tetragonal MoTiHf2N4 in #99, at 3 GPa by LAK => DOS within ~0.2 eV of EF 0.457 states/eV per atom
hexagonal Ru6Ge2Si in #174, -0.5% biaxial strain in the (0001) plane by LDA => V/N 13.6 Å3/atom
trigonal Al6N5P in #156 by PBEsol => frequency of the lowest Γ-point optical mode (negative values denote imaginary frequencies) 71.15 cm⁻¹
AuCu5I6 in P3m1, +1% biaxial strain in the (11-20) plane by PBEsol => V/N 27.8 Å3/atom
tetragonal WSnO5 in #107 by PBE => V/N 19.1 Å3/atom
hexagonal AlSrSi in #187 by PET-OMat-S (machine-learned potential) (remark: without LO-TO splitting) => top zone-centre optical mode 425 cm⁻¹
orthorhombic VZnLi2F7 in #74 by PBE+U => formation energy per atom -2.97 eV atom⁻¹
Ge2Pb5C in Pm by PBE => mass per unit volume 8.549 g cm⁻³, avg. NN distance rNN 2.543 Å, lattice parameter along the a axis 8.056 Å, unit-cell parameter b 3.572 Å, lattice constant c 8.961 Å, lattice angle β of the conventional cell 116.0 deg